* GeTeF₆ (#148), at a pressure of 5 GPa: DFT-PBEsol calculated VBM–CBM gap 2.16 eV